First-principles data

According to rev-vdW-DF2, In substituting for Ti in ZrTi2Te6 [P-31m] (1 in 6) has a substitutional energy of 2.3 eV.
At the HSE level, monoclinic SrCaRuCuZn6 [Cm, No. 8] shows a DOS within ~0.4 eV of E_F of 0.353 states/eV per atom.
At the HSE level, tetragonal Cs3RbMg4P4 [I4mm, No. 107] (remark: doubtful) shows a reciprocal of the direction-averaged inverse hole effective mass of 0.784 m0.
According to SevenNet-l3i5 (machine-learned potential), Nb4Ga2BC [P-31m] has a Voigt–Reuss–Hill shear modulus of 63.55 GPa, a Hill Young's modulus E_H of 169.6 GPa, a highest Γ-point phonon frequency of the simulation cell of 622.5 1/cm, a mixing enthalpy with respect to P63/mmc Nb2GaC and P63/mmc Nb2GaB of -4.119 meV atom⁻¹, a Hill-averaged Poisson ratio of 0.334 and a v_L (polycrystal) of 5.891 km/s.
According to rVV10, chlorine on the tellurium site in monoclinic W3MoSe6Te2 [Cm, No. 8] (1 in 4) has a calculated electronic gap between occupied and empty levels of 0.000 eV.
According to PET-OMAD-S (machine-learned potential), the (001) surface of cubic IrAsTe [P213, No. 198] (12.3 Å film) has an E_surf of 1.2 J/m2.
At the MACE-MPA-0+D3(BJ) (machine-learned potential) level, monoclinic In2Ga2AlP4Sb [Pm, No. 6] shows an incompressibility of 74 GPa.
At the DFT-LDA level, monoclinic Ga4TeSeS2 [Cm, No. 8] (remark: doubtful) shows a m_e* of 0.15 m0.
At the DFT-LDA level, vanadium on the titanium site in C11b Ti2Pd (25% V) shows a DOS within ~0.4 eV of E_F of 1.006 states/eV per atom.
At the vdW-DF-cx level, Al5PSb4 [Imm2] shows a calculated widest band gap in the vicinity of the Fermi level of 0.763 eV and a calculated electronic gap between occupied and empty levels of 0.763 eV.
At the EAM (force field) level, tetragonal Pt12Co2Ni [I4/m, No. 87] shows a V/N of 14 Å³/atom.
At the r²SCAN+D3(BJ) level, an atomically thin sheet of monoclinic Mo2SeS3 [Pm, No. 6] (1 layer) shows a cleavage energy E_cl of 0.4 J/m2.
At the GGA-PBEsol level, the (110) surface of IrNi4 [I4/m] (11.9 Å film) shows a net spin moment of 0.3 μB per atom.
According to optPBE-vdW, bromine on the boron site in hexagonal niobium diboride (1 in 16) has a DOS within ~0.4 eV of E_F of 0.364 states/eV per atom.
According to rev-vdW-DF2, an atomically thin sheet of monoclinic NbSn2PtS8 [P2/m, No. 10] (2 layers) has a calculated VBM–CBM gap of 0.0 eV.
At the HISS level, magnesium on the scandium site (11-fold site) in orthorhombic Sc5Ga2Si [Fmmm, No. 69] (1 in 20) shows a DOS within ~0.4 eV of E_F of 0.569 states/eV per atom.